Relaxed structures from a DFT study of interstitial H in amorphous In-Ti oxide (In:Ti = 5:1)

They can include metastable forms and reference structures, such as a clean host or a free molecule. Learned potentials proposed many of the starting structures, and made any amorphous part.

A periodic cell (HIn50O95Ti10, charge +1), relaxed in r2SCAN:
156
Lattice="12.7301 0 0 0 12.7301 0 0 0 12.7301" pbc="T T T"
O 0.75 9.187 0.007
In 0.998 2.412 0.142
O 4.196 3.687 0.281
In 2.686 8.588 0.418
O 12.429 6.22 0.611
O 4.911 8.943 0.574
O 8.533 11.178 0.838
O 12.699 0.806 0.948
O 5.692 11.449 0.853
Ti 7.153 12.428 0.867
O 10.141 4.048 1
In 6.689 7.95 1.085
In 12.047 8.159 1.058
O 6.248 1.62 1.248
O 8.366 6.583 1.165
In 4.123 1.919 1.345
O 2.84 6.53 1.339
In 4.724 5.368 1.431
O 0.954 3.923 1.589
In 8.242 4.559 1.647
O 10.332 0.433 1.897
In 11.761 4.791 1.946
In 10.359 10.93 1.939
O 3.417 0.098 2.062
In 4.046 10.852 2.059
O 6.301 4.199 2.324
O 10.651 8.896 2.352
O 2.572 9.471 2.365
O 7.791 9.059 2.469
Ti 12.174 0.424 2.742
O 7.575 0.058 2.754
O 5.766 6.999 2.773
O 12.376 11.361 2.854
In 9.065 7.499 3.033
O 8.763 2.717 3.086
O 0.571 7.852 3.137
O 3.011 2.663 3.214
O 10.721 6.089 3.288
In 6.706 2.203 3.449
In 2.48 6.696 3.428
Ti 9.275 0.864 3.569
O 11.611 3.502 3.647
O 4.169 5.245 3.619
O 5.298 10.363 3.612
In 7.344 10.785 3.634
O 0.779 1.236 3.653
In 1.032 9.905 3.731
In 0.992 3.357 3.753
O 8.155 5.556 3.759
In 2.797 0.63 3.944
O 9.433 11.272 3.892
Ti 6.249 5.497 4.065
O 10.963 0.861 4.347
In 9.759 4.31 4.325
O 1.272 5.333 4.437
In 5.323 8.431 4.433
O 5.056 1.387 4.457
In 11.865 7.326 4.576
O 2.189 11.434 4.694
In 4.155 3.471 4.808
O 3.268 8.047 4.799
O 6.22 3.842 4.91
O 8.286 1.196 5.064
O 9.764 7.914 5.139
O 7.274 9.262 5.153
O 12.269 9.395 5.265
In 10.21 10.035 5.401
O 6.026 6.664 5.45
O 3.031 0.936 6.029
O 6.569 11.726 6.016
In 11.392 2.059 6.058
O 0.513 3.013 6.12
H 11.22 5.157 6.11
O 11.805 5.952 6.181
In 5.025 0.319 6.339
O 10.216 3.822 6.274
O 3.027 3.912 6.473
In 1.04 5.19 6.524
Ti 2.16 11.666 6.574
Ti 6.776 9.967 6.747
O 5.083 9.186 6.804
O 8.941 11.013 6.806
In 8.232 0.278 6.886
In 3.104 8.087 6.865
O 8.335 5.901 7.012
O 1.756 9.975 7.033
Ti 9.345 7.585 7.104
O 0.87 0.032 7.23
O 1.155 7.273 7.256
O 10.287 0.99 7.442
In 2.019 2.132 7.437
O 10.565 9.031 7.354
In 6.34 6.334 7.521
O 4.163 6.311 7.564
In 12.651 9.12 7.624
O 3.769 11.73 7.552
O 6.304 1.215 7.742
O 7.781 8.436 7.681
O 5.695 4.265 7.88
Ti 3.712 4.632 8.232
In 9.534 4.662 8.179
O 10.285 6.693 8.445
O 1.718 4.898 8.53
Ti 6.319 2.799 8.705
O 6.421 10.562 8.655
In 9.916 11.029 8.665
O 3.654 2.721 8.811
O 8.114 3.106 8.858
In 4.284 10.159 8.859
O 11.953 10.828 8.858
O 3.101 8.439 8.954
O 8.426 12.671 9.038
O 0.816 1.986 9.13
In 0.031 0.04 9.163
In 9.725 1.649 9.439
O 10.818 3.548 9.396
In 1.542 7.003 9.489
O 6.58 6.78 9.668
O 12.699 8.433 9.682
In 7.227 8.875 9.83
In 0.194 3.775 9.963
O 4.024 5.067 10.036
O 9.181 9.668 9.971
In 6.646 12.209 10.014
O 11.015 0.232 10.263
In 11.093 7.108 10.372
O 5.779 2.507 10.472
O 4.566 11.679 10.502
O 0.051 5.805 10.558
O 5.085 8.966 10.582
In 4.63 6.919 10.737
O 1.035 11.721 10.69
O 9.603 5.693 10.834
In 3.735 3.157 10.963
In 12.428 10.09 11.135
O 2.59 7.13 11.447
O 6.928 10.605 11.39
O 1.775 3.854 11.483
In 2.778 12.261 11.528
O 9.286 1.944 11.589
In 7.726 6.183 11.591
O 11.983 2.716 11.744
In 10.153 3.874 11.677
O 7.136 0.364 11.859
O 7.762 8.252 11.878
O 10.908 8.534 11.923
In 9.178 9.861 12.028
Ti 5.216 10.243 11.982
In 7.118 2.379 12.082
O 2.9 1.455 12.223
In 10.948 0.658 12.347
O 7.815 4.228 12.299
O 5.706 6.356 12.506
O 10.982 11.176 12.493
In 1.508 5.62 12.566
O 3.344 10.638 12.601

A periodic cell (HIn50O95Ti10, charge +1), relaxed in HSE06:
156
Lattice="12.7301 0 0 0 12.7301 0 0 0 12.7301" pbc="T T T"
In 0.983 2.424 0.137
O 4.188 3.672 0.3
In 2.679 8.596 0.433
O 12.466 6.235 0.625
O 4.911 8.933 0.573
O 8.52 11.152 0.834
O 5.683 11.446 0.847
O 12.656 0.837 0.935
Ti 7.144 12.406 0.867
O 10.13 4.07 1.014
In 12.025 8.164 0.994
In 6.684 7.936 1.088
O 6.24 1.605 1.24
O 8.358 6.573 1.158
O 2.843 6.534 1.348
In 4.12 1.905 1.351
In 4.722 5.353 1.441
O 0.938 3.916 1.586
In 8.227 4.558 1.634
O 10.32 0.416 1.899
In 11.761 4.808 1.931
In 10.357 10.933 1.925
O 3.445 0.101 2.106
In 4.051 10.857 2.072
O 6.309 4.187 2.322
O 10.652 8.894 2.291
O 2.548 9.514 2.354
O 7.798 9.015 2.476
O 7.571 0.03 2.736
Ti 12.151 0.435 2.729
O 5.782 6.986 2.776
O 12.367 11.387 2.835
In 9.081 7.48 3.016
O 8.751 2.685 3.1
O 3.014 2.657 3.231
O 0.602 7.857 3.197
O 10.734 6.111 3.28
In 2.488 6.695 3.439
In 6.697 2.204 3.455
Ti 9.257 0.847 3.57
O 0.767 1.245 3.613
O 11.619 3.542 3.632
O 4.193 5.24 3.611
O 5.326 10.329 3.584
In 7.366 10.748 3.593
In 0.99 3.357 3.73
O 8.164 5.541 3.741
In 1.007 9.928 3.723
O 9.438 11.249 3.874
In 2.771 0.639 3.959
Ti 6.254 5.492 4.057
O 10.952 0.896 4.325
In 9.767 4.308 4.288
O 1.35 5.288 4.447
In 5.357 8.416 4.435
O 5.065 1.406 4.488
In 11.853 7.356 4.578
O 2.158 11.449 4.699
In 4.152 3.482 4.81
O 3.321 8.015 4.803
O 6.215 3.853 4.899
O 8.276 1.136 5.05
O 9.755 7.914 5.152
O 7.273 9.303 5.165
O 12.232 9.419 5.24
O 6.053 6.646 5.444
In 10.193 10.032 5.403
O 3.022 0.925 6.04
In 11.377 2.081 6.047
O 0.504 3.006 6.12
H 11.247 5.178 6.075
O 11.845 5.954 6.145
O 6.546 11.73 6.116
O 10.218 3.85 6.234
In 5.016 0.34 6.363
O 3.048 3.89 6.491
In 1.061 5.19 6.515
Ti 2.155 11.658 6.577
O 5.095 9.178 6.805
Ti 6.751 9.969 6.761
O 8.984 11.046 6.799
In 8.227 0.284 6.9
In 3.11 8.08 6.857
O 8.321 5.921 7.04
O 1.72 9.978 6.994
Ti 9.331 7.594 7.115
O 1.167 7.276 7.247
O 0.892 0.013 7.269
O 10.253 1.052 7.428
In 2.006 2.134 7.437
O 10.571 9.022 7.362
In 6.324 6.3 7.525
O 3.757 11.707 7.54
O 4.163 6.301 7.577
In 12.65 9.12 7.627
O 6.304 1.259 7.732
O 7.801 8.462 7.682
O 5.685 4.253 7.911
In 9.54 4.65 8.136
Ti 3.696 4.625 8.252
O 10.269 6.682 8.441
O 1.733 4.921 8.515
Ti 6.341 2.807 8.72
O 6.411 10.533 8.682
In 9.907 11 8.654
O 3.607 2.741 8.841
O 8.122 3.118 8.856
O 3.071 8.486 8.918
In 4.281 10.164 8.87
O 11.935 10.83 8.896
O 8.429 12.672 9.043
O 0.781 2.007 9.107
In 0.044 0.041 9.181
In 9.735 1.662 9.434
O 10.805 3.572 9.39
In 1.563 7.022 9.478
O 6.585 6.778 9.678
O 12.709 8.428 9.666
In 7.209 8.855 9.843
In 0.185 3.78 9.973
O 4.025 5.07 10.046
O 9.125 9.711 9.982
In 6.681 12.16 10.044
O 11.043 0.285 10.268
In 11.116 7.086 10.344
O 5.784 2.514 10.476
O 0.081 5.813 10.54
O 4.568 11.667 10.507
O 5.06 8.945 10.593
O 1.05 11.723 10.694
In 4.654 6.894 10.775
O 9.64 5.713 10.905
In 3.737 3.165 10.978
In 12.432 10.093 11.114
O 2.606 7.137 11.447
O 6.896 10.577 11.416
O 1.779 3.861 11.494
In 2.79 12.256 11.529
O 9.295 1.944 11.59
In 7.753 6.181 11.61
O 11.985 2.768 11.74
In 10.145 3.871 11.691
O 7.157 0.35 11.87
O 7.763 8.244 11.885
O 10.913 8.539 11.869
In 9.179 9.846 12.027
Ti 5.196 10.222 11.985
In 7.118 2.362 12.081
O 2.882 1.444 12.236
In 10.937 0.651 12.34
O 7.812 4.213 12.291
O 5.72 6.335 12.526
O 10.971 11.172 12.478
In 1.524 5.634 12.551
O 3.348 10.638 12.605
O 0.748 9.177 12.711

A periodic cell (HIn50O95Ti10, charge +1), relaxed in r2SCAN:
156
Lattice="12.7301 0 0 0 12.7301 0 0 0 12.7301" pbc="T T T"
In 0.993 2.39 0.145
O 4.078 3.792 0.309
In 2.702 8.573 0.46
O 4.918 8.837 0.49
O 12.492 6.248 0.654
O 8.541 11.222 0.727
O 5.689 11.364 0.82
Ti 7.106 12.401 0.804
O 12.726 0.78 0.934
In 12.086 8.203 1.035
In 6.726 7.929 1.09
O 6.167 1.615 1.21
O 10.316 3.919 1.156
O 8.435 6.527 1.231
In 4.074 1.974 1.315
O 2.854 6.538 1.441
In 4.742 5.388 1.533
H 10.305 3.049 1.595
O 0.952 3.911 1.599
O 10.353 0.434 1.821
In 8.291 4.528 1.832
In 10.331 10.964 1.898
O 3.401 0.142 2.041
In 11.898 4.975 2.14
In 4.031 10.905 2.051
O 10.623 8.952 2.21
O 2.554 9.541 2.338
O 6.301 4.182 2.389
O 7.811 9.08 2.428
O 7.504 0 2.683
Ti 12.179 0.405 2.721
O 8.677 2.519 2.778
O 5.854 6.96 2.788
O 12.373 11.357 2.809
In 9.131 7.573 3.037
O 2.993 2.692 3.233
O 0.589 7.918 3.205
O 10.843 6.315 3.32
In 6.677 2.156 3.427
Ti 9.219 0.853 3.48
In 2.442 6.674 3.515
O 5.283 10.339 3.574
In 7.317 10.78 3.6
O 0.775 1.217 3.663
O 11.562 3.625 3.729
O 4.176 5.28 3.69
In 1.037 9.964 3.727
In 0.959 3.312 3.815
O 8.289 5.495 3.833
In 2.823 0.656 3.946
O 9.398 11.297 3.85
Ti 6.364 5.457 4.129
O 10.94 0.868 4.257
O 1.15 5.314 4.42
In 5.351 8.403 4.403
O 5.032 1.377 4.465
O 3.313 8.08 4.747
O 2.219 11.465 4.686
In 4.165 3.491 4.812
In 10.096 4.843 4.814
In 11.993 7.479 4.796
O 6.24 3.816 4.95
O 8.244 1.169 4.989
O 9.742 8.014 5.114
O 7.241 9.289 5.135
O 12.226 9.607 5.26
In 10.172 10.1 5.411
O 6.097 6.667 5.451
O 3.01 0.952 6.046
In 11.315 1.966 6.016
O 0.419 3.016 6.13
O 11.393 5.933 6.114
O 6.546 11.733 6.065
O 9.948 3.479 6.345
In 5.004 0.34 6.376
O 3.005 3.894 6.459
In 0.652 5.226 6.496
O 0.928 7.385 6.621
Ti 2.161 11.688 6.567
In 8.204 0.278 6.844
In 2.999 8.034 6.778
O 5.056 9.176 6.816
Ti 6.749 9.946 6.755
O 8.939 10.998 6.849
O 8.402 5.858 6.877
O 1.766 9.996 7.007
Ti 9.398 7.556 7.106
O 0.852 0.042 7.225
In 1.98 2.167 7.42
O 10.601 8.944 7.36
O 10.302 0.833 7.457
O 4.19 6.343 7.474
In 6.412 6.355 7.523
O 7.76 8.358 7.649
In 12.677 9.139 7.613
O 3.76 11.726 7.559
O 6.268 1.283 7.752
O 5.671 4.325 7.903
In 9.569 4.606 8.082
Ti 3.652 4.703 8.114
O 1.628 5.101 8.392
O 10.138 6.64 8.583
O 6.417 10.505 8.649
Ti 6.31 2.864 8.723
In 9.931 11.158 8.71
O 3.576 2.803 8.812
O 2.937 8.396 8.846
In 4.252 10.069 8.792
O 8.103 3.146 8.902
O 11.97 10.785 8.896
O 8.35 12.712 9.015
In 0.025 0.043 9.146
O 0.761 2.017 9.104
In 9.678 1.65 9.412
O 10.781 3.544 9.439
O 0.042 8.345 9.615
O 6.661 6.711 9.713
In 1.631 6.936 9.675
In 7.25 8.828 9.822
O 9.155 9.736 9.943
In 0.159 3.771 9.983
O 3.861 5.166 9.974
In 6.603 12.151 9.986
O 10.955 0.18 10.188
In 11.146 7.074 10.374
O 4.528 11.603 10.448
O 5.766 2.688 10.509
O 5.043 8.884 10.494
O 0.073 5.767 10.612
O 1.021 11.772 10.706
In 4.732 6.831 10.825
In 3.703 3.233 10.935
O 9.772 5.708 11.15
In 12.46 10.07 11.075
O 6.883 10.55 11.366
O 1.734 3.84 11.49
In 2.8 12.258 11.514
O 9.279 1.881 11.604
O 2.669 7.079 11.564
O 11.963 2.634 11.744
In 10.163 3.789 11.69
In 7.838 6.138 11.702
O 7.01 0.38 11.801
O 7.809 8.224 11.895
O 10.964 8.55 11.858
Ti 5.184 10.171 11.935
In 9.222 9.838 12
In 7.103 2.389 12.105
O 2.915 1.471 12.187
In 10.972 0.583 12.297
O 7.975 4.163 12.455
O 11.022 11.157 12.452
O 5.805 6.262 12.558
O 3.358 10.628 12.594
In 1.594 5.543 12.705
O 0.791 9.169 12.668

A periodic cell (HIn50O95Ti10, charge +1), relaxed in HSE06:
156
Lattice="12.7301 0 0 0 12.7301 0 0 0 12.7301" pbc="T T T"
In 0.972 2.391 0.143
In 1.697 5.497 0.055
O 4.015 3.814 0.342
In 2.687 8.584 0.474
O 4.919 8.839 0.498
O 12.573 6.246 0.64
O 8.529 11.191 0.729
O 5.677 11.372 0.813
Ti 7.103 12.377 0.803
O 12.678 0.804 0.926
In 12.046 8.181 0.907
In 6.725 7.925 1.092
O 6.144 1.611 1.202
O 10.309 3.931 1.157
O 8.432 6.509 1.226
In 4.061 1.977 1.327
O 2.894 6.556 1.481
H 10.31 3.067 1.599
O 0.956 3.906 1.595
In 4.769 5.388 1.552
O 10.34 0.409 1.824
In 8.287 4.517 1.828
In 10.338 10.954 1.884
O 3.428 0.149 2.085
In 11.905 4.992 2.103
O 10.633 8.935 2.118
In 4.036 10.913 2.061
O 2.532 9.585 2.323
O 6.315 4.17 2.389
O 7.826 9.037 2.437
Ti 12.158 0.414 2.715
O 7.505 12.705 2.665
O 8.664 2.484 2.769
O 5.883 6.948 2.789
O 12.365 11.381 2.799
In 9.162 7.555 3.013
O 2.999 2.687 3.255
O 10.878 6.338 3.295
O 0.653 7.919 3.289
In 6.674 2.15 3.44
Ti 9.208 0.838 3.469
O 5.314 10.303 3.535
O 0.768 1.228 3.621
In 2.472 6.681 3.551
In 7.341 10.746 3.56
O 11.587 3.667 3.695
O 4.22 5.276 3.698
In 1.018 9.981 3.719
In 0.961 3.313 3.809
O 8.318 5.479 3.818
O 9.408 11.269 3.829
In 2.803 0.66 3.966
Ti 6.383 5.451 4.13
O 10.931 0.907 4.237
O 1.246 5.272 4.448
In 5.392 8.39 4.402
O 5.042 1.395 4.498
O 2.188 11.473 4.701
In 4.181 3.497 4.814
In 10.136 4.865 4.785
In 12.006 7.506 4.806
O 3.378 8.055 4.774
O 6.256 3.823 4.939
O 8.241 1.123 4.972
O 9.732 8.007 5.108
O 7.234 9.338 5.153
O 12.195 9.624 5.239
O 6.139 6.657 5.442
In 10.155 10.09 5.412
In 11.297 1.988 6.013
O 3.001 0.935 6.059
O 0.414 3.016 6.129
O 11.438 5.931 6.072
O 6.524 11.744 6.165
O 9.96 3.519 6.317
In 4.992 0.359 6.408
O 3.061 3.852 6.481
In 0.672 5.245 6.482
O 0.93 7.408 6.601
Ti 2.156 11.681 6.58
In 8.198 0.279 6.846
In 2.998 8.022 6.787
O 5.062 9.183 6.837
Ti 6.719 9.953 6.777
O 8.985 11.028 6.849
O 8.384 5.875 6.898
O 1.741 10.006 7.011
Ti 9.367 7.568 7.099
O 0.871 0.033 7.26
O 10.263 0.889 7.447
In 1.974 2.174 7.421
O 10.604 8.914 7.355
O 4.21 6.338 7.469
In 6.399 6.34 7.528
O 7.763 8.38 7.646
In 12.671 9.135 7.614
O 3.747 11.709 7.561
O 6.255 1.326 7.75
O 5.674 4.32 7.938
In 9.546 4.596 8.064
Ti 3.641 4.714 8.121
O 1.703 5.176 8.33
O 10.115 6.626 8.555
Ti 6.308 2.871 8.745
O 6.405 10.479 8.681
In 9.919 11.16 8.717
O 3.527 2.828 8.843
O 2.932 8.4 8.84
In 4.244 10.066 8.805
O 8.091 3.149 8.908
O 11.949 10.788 8.908
O 8.336 12.713 9.016
O 0.718 2.038 9.076
In 0.027 0.046 9.154
In 9.661 1.651 9.41
O 10.736 3.543 9.444
O 0.053 8.348 9.604
O 6.655 6.73 9.717
In 1.638 6.938 9.695
In 7.234 8.818 9.837
In 0.108 3.741 10.016
O 3.872 5.173 9.984
O 9.104 9.778 9.952
In 6.622 12.112 10.016
O 10.96 0.205 10.18
In 11.141 7.052 10.31
O 5.751 2.683 10.527
O 0.042 5.748 10.481
O 5.012 8.877 10.518
O 4.527 11.601 10.456
O 1.032 11.78 10.698
In 4.739 6.824 10.841
In 3.687 3.251 10.942
In 12.467 10.075 11.041
O 9.78 5.714 11.174
O 6.852 10.526 11.389
O 1.713 3.849 11.499
In 2.806 12.258 11.512
O 9.279 1.873 11.607
O 2.665 7.058 11.593
In 10.13 3.784 11.685
In 7.853 6.138 11.726
O 7.038 0.364 11.815
O 11.945 2.657 11.75
O 10.959 8.543 11.778
O 7.817 8.219 11.906
Ti 5.16 10.158 11.944
In 9.222 9.829 11.995
In 7.09 2.373 12.11
O 2.892 1.466 12.208
In 10.951 0.573 12.289
O 11.008 11.149 12.43
O 7.965 4.146 12.451
O 5.812 6.258 12.566
O 0.786 9.171 12.636
O 3.354 10.631 12.593

A periodic cell (HIn50O95Ti10, charge -1), relaxed in r2SCAN:
156
Lattice="12.7301 0 0 0 12.7301 0 0 0 12.7301" pbc="T T T"
O 0.763 9.185 0.02
In 0.918 2.369 0.093
In 1.822 5.422 0.117
O 3.867 3.957 0.331
In 2.683 8.583 0.502
O 4.91 8.873 0.537
O 12.661 6.197 0.603
O 8.517 11.231 0.698
O 12.67 0.731 0.83
Ti 7.088 12.403 0.778
O 5.668 11.378 0.854
O 10.286 4.066 0.999
In 12.084 8.092 1.025
In 6.733 7.954 1.076
O 6.069 1.687 1.215
O 8.407 6.538 1.196
In 3.988 2.069 1.309
In 4.81 5.448 1.548
O 2.921 6.602 1.526
O 0.963 3.847 1.591
O 10.303 0.395 1.772
In 8.41 4.484 1.778
In 10.325 10.936 1.871
In 11.828 4.885 1.991
O 3.399 0.192 2.06
In 3.998 10.951 2.079
O 10.648 8.927 2.179
O 6.374 4.243 2.344
O 7.868 9.091 2.391
O 2.542 9.573 2.373
O 7.447 0.017 2.641
Ti 12.144 0.421 2.642
O 12.357 11.379 2.724
O 8.634 2.491 2.755
O 5.905 7.011 2.802
In 9.149 7.533 2.986
O 3.003 2.734 3.234
O 10.904 6.33 3.245
O 0.639 7.915 3.271
Ti 9.205 0.868 3.427
In 6.645 2.151 3.411
O 0.781 1.228 3.501
In 7.298 10.773 3.517
In 2.467 6.668 3.587
O 5.277 10.314 3.559
O 11.578 3.648 3.687
O 4.245 5.311 3.684
In 0.979 10.005 3.704
In 0.938 3.319 3.809
O 8.371 5.487 3.805
O 9.358 11.312 3.794
In 2.801 0.705 3.967
Ti 6.455 5.467 4.097
O 10.929 0.882 4.198
O 4.988 1.405 4.522
O 1.256 5.274 4.514
In 5.354 8.407 4.455
O 2.179 11.508 4.657
In 4.211 3.532 4.785
In 10.184 4.838 4.789
In 11.934 7.534 4.76
O 6.301 3.812 4.901
O 3.321 8.039 4.858
O 8.213 1.147 4.951
O 9.731 7.981 5.104
O 7.275 9.37 5.133
O 12.094 9.707 5.117
O 6.187 6.679 5.414
In 10.057 10.126 5.383
In 11.303 1.9 6.009
O 0.448 2.844 6.006
O 11.536 5.904 6.048
O 2.885 0.97 6.095
O 6.421 11.799 6.115
O 10.016 3.497 6.348
O 3.119 3.968 6.428
In 4.877 0.392 6.456
In 0.668 5.052 6.55
Ti 2.048 11.671 6.544
H 0.28 7.761 6.569
Ti 6.73 10.039 6.742
In 8.1 0.343 6.835
O 5.056 9.264 6.764
O 8.812 11.046 6.829
O 8.444 5.851 6.858
In 3.112 8.073 6.912
O 1.725 9.915 6.881
Ti 9.375 7.609 7.096
O 0.647 12.607 7.158
O 10.485 9.08 7.326
O 10.204 0.82 7.428
In 2.007 2.246 7.542
In 6.517 6.368 7.525
O 2.01 6.371 7.608
O 4.457 6.529 7.621
In 12.589 9.202 7.638
O 3.622 11.767 7.609
O 7.724 8.363 7.663
O 6.189 1.308 7.789
O 5.63 4.399 7.865
Ti 3.579 4.914 8.005
In 9.537 4.595 8.105
O 1.373 4.131 8.306
O 10.204 6.691 8.472
Ti 6.123 2.926 8.738
O 6.372 10.527 8.667
In 9.865 11.199 8.672
O 3.799 2.848 8.762
O 7.983 3.159 8.883
O 2.91 8.606 8.95
In 4.226 10.182 8.856
O 11.889 10.763 8.914
O 8.278 0 9.005
In 0.012 12.681 9.176
O 1.019 1.715 9.356
In 9.581 1.662 9.402
O 10.754 3.466 9.377
O 0.032 8.386 9.644
In 1.656 6.989 9.69
O 6.675 6.712 9.767
In 7.209 8.851 9.833
In 0.129 3.622 9.922
O 3.614 5.277 9.91
O 9.103 9.778 9.93
In 6.563 12.184 10.002
O 10.886 0.173 10.147
O 0.059 5.724 10.294
In 11.164 7.021 10.32
O 5.058 8.902 10.541
O 4.499 11.666 10.483
O 5.688 2.837 10.585
O 1.028 11.637 10.704
In 4.705 6.838 10.786
In 3.597 3.275 10.852
O 9.681 5.658 10.904
In 12.446 10.011 11.117
O 6.846 10.601 11.392
O 1.658 3.84 11.472
In 2.743 12.286 11.529
O 9.212 1.885 11.579
O 2.669 7.088 11.626
O 11.914 2.588 11.669
In 10.127 3.803 11.701
In 7.822 6.156 11.668
O 6.93 0.434 11.805
O 7.804 8.254 11.891
O 10.945 8.466 11.853
In 9.232 9.822 11.982
Ti 5.155 10.189 11.972
In 7.049 2.436 12.114
O 2.894 1.503 12.195
In 10.882 0.589 12.263
O 7.918 4.2 12.405
O 10.981 11.127 12.413
O 5.774 6.304 12.535
O 3.333 10.656 12.615

A periodic cell (HIn50O95Ti10, charge -1), relaxed in HSE06:
156
Lattice="12.7301 0 0 0 12.7301 0 0 0 12.7301" pbc="T T T"
In 0.907 2.385 0.08
In 1.809 5.436 0.111
O 3.898 3.915 0.334
In 2.647 8.581 0.509
O 12.669 6.226 0.63
O 4.916 8.873 0.559
O 8.489 11.162 0.747
O 12.615 0.777 0.827
In 11.979 8.098 0.839
O 5.62 11.407 0.844
Ti 7.083 12.359 0.793
O 10.287 4.088 1.003
In 6.737 7.931 1.081
O 6.056 1.672 1.214
O 8.416 6.527 1.191
In 3.98 2.03 1.311
In 4.808 5.426 1.541
O 2.912 6.589 1.533
O 0.949 3.862 1.567
O 10.282 0.369 1.774
In 8.408 4.475 1.767
In 10.332 10.931 1.871
In 11.826 4.909 1.988
O 3.404 0.171 2.097
O 10.641 8.912 2.093
In 3.993 10.933 2.099
O 6.388 4.237 2.331
O 2.492 9.606 2.342
O 7.848 9.022 2.446
Ti 12.118 0.427 2.635
O 7.443 12.713 2.634
O 8.612 2.455 2.737
O 12.347 11.397 2.723
O 5.912 6.977 2.791
In 9.171 7.51 2.979
O 2.995 2.713 3.233
O 10.928 6.357 3.26
Ti 9.183 0.855 3.414
In 6.632 2.146 3.409
O 0.762 1.227 3.473
O 0.733 7.918 3.473
O 5.302 10.276 3.532
In 7.317 10.742 3.505
In 2.501 6.661 3.615
O 11.594 3.681 3.671
O 4.27 5.288 3.666
In 0.957 10.013 3.722
In 0.932 3.309 3.788
O 8.387 5.47 3.79
O 9.364 11.28 3.789
In 2.77 0.7 3.978
Ti 6.461 5.449 4.076
O 10.91 0.912 4.173
In 5.417 8.382 4.439
O 4.979 1.41 4.524
O 1.355 5.208 4.528
O 2.162 11.506 4.666
In 4.199 3.53 4.773
In 10.211 4.864 4.77
In 11.932 7.557 4.81
O 8.203 1.111 4.931
O 6.29 3.806 4.872
O 3.419 7.995 4.873
O 9.724 7.974 5.128
O 12.052 9.729 5.127
O 7.272 9.409 5.168
O 6.226 6.654 5.395
In 10.027 10.126 5.407
In 11.279 1.926 5.987
O 0.436 2.828 6
O 11.587 5.88 6.027
O 2.871 0.96 6.105
O 6.399 11.807 6.191
O 10.002 3.52 6.304
In 4.864 0.413 6.462
O 3.175 3.95 6.456
In 0.707 5.049 6.531
H 0.24 7.754 6.632
Ti 2.055 11.643 6.551
In 8.085 0.366 6.836
O 5.07 9.278 6.801
Ti 6.707 10.055 6.775
O 8.83 11.083 6.846
O 8.435 5.869 6.874
In 3.14 8.072 6.909
O 1.728 9.89 6.862
Ti 9.348 7.627 7.105
O 0.654 12.524 7.177
O 10.46 9.072 7.347
O 10.174 0.877 7.417
In 2.016 2.269 7.536
In 6.516 6.365 7.523
O 2.036 6.377 7.608
O 4.47 6.511 7.605
In 12.574 9.229 7.628
O 3.619 11.76 7.609
O 6.194 1.393 7.708
O 7.712 8.367 7.675
O 5.643 4.41 7.918
Ti 3.596 4.917 8.021
In 9.533 4.584 8.065
O 1.38 4.146 8.29
O 10.189 6.678 8.452
Ti 6.142 2.93 8.742
O 6.373 10.518 8.707
In 9.847 11.238 8.688
O 3.788 2.871 8.791
O 7.988 3.175 8.88
O 2.94 8.615 8.938
In 4.234 10.198 8.871
O 11.862 10.771 8.925
O 8.249 0.043 9.009
In 0.01 12.69 9.168
O 0.974 1.737 9.295
In 9.584 1.69 9.397
O 10.754 3.495 9.355
O 0.046 8.401 9.621
In 1.673 7.023 9.677
O 6.68 6.72 9.785
In 7.194 8.838 9.85
In 0.139 3.645 9.905
O 3.645 5.291 9.916
O 9.027 9.864 9.941
O 10.882 0.192 10.126
In 6.606 12.139 10.065
O 0.09 5.746 10.287
In 11.181 7.006 10.251
O 4.512 11.671 10.499
O 5.701 2.773 10.585
O 5.052 8.898 10.566
O 1.022 11.67 10.704
In 4.716 6.84 10.81
In 3.622 3.292 10.869
O 9.722 5.684 10.961
In 12.439 10.038 11.067
O 1.68 3.85 11.473
O 6.822 10.582 11.452
In 2.75 12.27 11.531
O 9.245 1.903 11.572
O 11.929 2.626 11.639
O 2.667 7.094 11.63
In 10.138 3.814 11.706
In 7.843 6.154 11.675
O 10.914 8.49 11.738
O 7.028 0.414 11.845
O 7.814 8.246 11.899
In 9.207 9.838 11.974
Ti 5.133 10.167 11.998
In 7.048 2.421 12.131
In 10.876 0.593 12.245
O 2.861 1.48 12.212
O 7.917 4.188 12.393
O 10.954 11.133 12.393
O 5.78 6.296 12.544
O 3.318 10.626 12.595
O 0.735 9.172 12.691
